Task: estimate the r²SCAN result for SrMg2Ni9 (P4/mbm).
Answer: atomic volume 13.5 Å³ per atom

Task: estimate the r²SCAN result for a (20-1) slab of Cr1 O7 Si2 (#5) (non-spin-polarized) (remark: may be polar).
Answer: surface energy γ 1.19 J m-2

Task: estimate the r²SCAN+D4 result for Cu1 Ge4 Hf3 Sc1 Se12 (#4).
Answer: net spin moment 0.00 μB/atom

Task: estimate the r²SCAN result for N10 Zr9 (#194).
Answer: formation enthalpy -1.83 eV per atom